{"compound": "(010)-oriented Zr6C5O surface", "space_group": "C2/m", "system": "9.9-Å-thick slab", "method": "LDA", "WF [eV]": 3.90}
{"compound": "TiNbRu2", "space_group": "P4/mmm", "system": "(110) surface, 8.6 Å film", "method": "r²SCAN", "WF [eV]": 4.47}
{"compound": "RuPt", "space_group": "P4/mmm", "system": "(110) surface, 7.6 Å film", "method": "GGA-PBEsol", "WF [eV]": 5.46}
{"compound": "(110)-oriented Nb8W surface", "space_group": "I4/mmm", "system": "13.8-Å-thick slab", "method": "r²SCAN+SOC", "WF [eV]": 4.57}
{"compound": "(010)-oriented EuIrSn2 surface", "space_group": "Cmcm", "system": "11.0-Å-thick slab", "method": "r²SCAN", "WF [eV]": 2.89}
{"compound": "NbRuCo", "system": "(11-20) slab, ~8 Å thick", "method": "GGA-PBEsol", "WF [eV]": 4.75}
{"compound": "Co2Se3", "system": "(0001) slab, ~10 Å thick", "method": "GGA-PBEsol", "remark": "doubtful: the cells may differ in a second way, such as a distortion that only some of them made, so their differences needn't come from the stated change", "WF [eV]": 4.81}
{"compound": "(11-20)-oriented SrAl surface", "space_group": "R-3m", "system": "8.9-Å-thick slab", "method": "HSE03", "WF [eV]": 3.18}